Q: What does r²SCAN give for a Zn atom (neighbours O at 1.90, 1.94, 1.98 and 2.11 Å; nearest metal Zn at 2.92 Å; 2.33 Å from the defect) at interstitial H (charge +1; as a hydroxyl; nearest metals Zn at 2.3 Å, Zn at 2.4 Å, Zn at 2.4 Å, Ga at 2.6 Å and Zn at 3.1 Å) in a-GaZnO (Ga:Zn = 1:5) (remark: not checked against measurements; a learned potential made the glass; includes a lasting rearrangement of the glass; without the cell's charged background, about 0.2 eV higher per unit of positive charge; with the core hole its sign may differ)?
A: The Zn 1s binding energy shift in the initial-state approximation, relative to the Zn mean in the pristine film is -0.03 eV and the defect-induced initial-state shift in the Zn 1s binding energy of the same atom is 0.64 eV.